When orthorhombic MnFe6Al5 (Cmmm) is calculated with PBEsol (remark: without LO-TO splitting), the highest zone-center phonon is 404 cm⁻¹. When rhombohedral Y4RuIr2 (R-3m) is calculated with PBEsol (remark: without LO-TO splitting), the highest zone-center phonon is 189 cm⁻¹.